Calculated properties

According to DFT-r2SCAN, Sr3ScNb2O9 (space group P-3m1) has a bare conduction-electron plasma energy Ep of 2.85 eV, a minimum unscreened ħω_p over polarizations of 2.74 eV, a lowest plasmon excitation energy of 1.29 eV, a spectral width of the transmission window above the plasmon of 3.14 eV, a total solar absorptance of an opaque surface of 73 % and a daylight transmittance of a 10 nm film of 97 %.

According to DFT-r2SCAN, RuCuGa2 (space group P4/mmm) has a bare conduction-electron plasma energy Ep of 5.25 eV, a minimum unscreened ħω_p over polarizations of 4.49 eV, a lowest plasmon excitation energy of 18.06 eV, a quasi-static Q_LSPR (−ε1/ε2) at 633 nm of 0.06, a total solar absorptance of an opaque surface of 46 % and a daylight transmittance of a 10 nm film of 29 %.

According to DFT-r2SCAN, L12 yttrium trialuminide (space group Pm-3m) has a bare conduction-electron plasma energy Ep of 5.95 eV, a lowest plasmon excitation energy of 14.94 eV, a total solar absorptance of an opaque surface of 40 %, a daylight transmittance of a 10 nm film of 11 % and a mean imaginary dielectric constant ε₂ due to interband transitions at wavelengths of 800 to 2500 nm of 11.

According to DFT-r2SCAN, Sc2HfIr9 (space group P4/mmm) has a bare conduction-electron plasma energy Ep of 5.86 eV, a minimum unscreened ħω_p over polarizations of 5.66 eV, a lowest plasmon excitation energy of 13.32 eV, a quasi-static Q_LSPR (−ε1/ε2) at 633 nm of 0.22, a total solar absorptance of an opaque surface of 34 % and a daylight transmittance of a 10 nm film of 19 %.

According to DFT-r2SCAN, CaMnNiP2 (space group I-4m2) has a bare conduction-electron plasma energy Ep of 3.48 eV, a minimum unscreened ħω_p over polarizations of 3.16 eV, a lowest plasmon excitation energy of 17.23 eV, a total solar absorptance of an opaque surface of 54 %, a daylight transmittance of a 10 nm film of 36 % and a width of the hyperbolic frequency range of 0.00 eV.

According to DFT-r2SCAN, SrYMgIn (space group F-43m) has a bare conduction-electron plasma energy Ep of 2.91 eV, a lowest plasmon excitation energy of 10.27 eV, a quasi-static Q_LSPR (−ε1/ε2) at 633 nm of 0.25, a total solar absorptance of an opaque surface of 43 %, a daylight transmittance of a 10 nm film of 26 % and a mean imaginary dielectric constant ε₂ due to interband transitions at wavelengths of 800 to 2500 nm of 33.

At the DFT-r2SCAN level, Sc3AsP2 (space group P-3m1) shows a bare conduction-electron plasma energy Ep of 2.70 eV, a lowest plasmon excitation energy of 0.64 eV, a spectral width of the transmission window above the plasmon of 0.00 eV, a total solar absorptance of an opaque surface of 58 %, a daylight transmittance of a 10 nm film of 31 % and a width of the hyperbolic frequency range of 0.00 eV.

At the DFT-r2SCAN level, Sr3CaAl8 (space group R3m) shows a bare conduction-electron plasma energy Ep of 5.34 eV, a minimum unscreened ħω_p over polarizations of 5.28 eV, a lowest plasmon excitation energy of 12.68 eV, a quasi-static Q_LSPR (−ε1/ε2) at 633 nm of 0.46, a total solar absorptance of an opaque surface of 35 % and a daylight transmittance of a 10 nm film of 29 %.

According to DFT-r2SCAN, Pd2ZrSb (space group P6_3/mmc) has a bare conduction-electron plasma energy Ep of 3.56 eV, a minimum unscreened ħω_p over polarizations of 1.97 eV, a lowest plasmon excitation energy of 13.38 eV, a total solar absorptance of an opaque surface of 50 %, a daylight transmittance of a 10 nm film of 27 % and a width of the hyperbolic frequency range of 0.04 eV.

According to DFT-r2SCAN, BaSr4Mg (space group P4/mmm) has a bare conduction-electron plasma energy Ep of 2.70 eV, a minimum unscreened ħω_p over polarizations of 1.67 eV, a lowest plasmon excitation energy of 5.53 eV, a quasi-static Q_LSPR (−ε1/ε2) at 633 nm of 0.97, a total solar absorptance of an opaque surface of 40 % and a daylight transmittance of a 10 nm film of 56 %.

According to DFT-r2SCAN, Ta2Nb3 (space group Fmmm) has a bare conduction-electron plasma energy Ep of 8.08 eV, a minimum unscreened ħω_p over polarizations of 7.43 eV, a lowest plasmon excitation energy of 13.70 eV, a quasi-static Q_LSPR (−ε1/ε2) at 633 nm of 0.19, a total solar absorptance of an opaque surface of 31 % and a daylight transmittance of a 10 nm film of 29 %.

According to r2SCAN+rVV10, Cs3PdAu2Br9 (space group P-3m1) has a bare conduction-electron plasma energy Ep of 3.30 eV, a lowest plasmon excitation energy of 2.08 eV, a spectral width of the transmission window above the plasmon of 0.00 eV, a quasi-static Q_LSPR (−ε1/ε2) at 633 nm of 0.42, a total solar absorptance of an opaque surface of 54 % and a daylight transmittance of a 10 nm film of 82 %.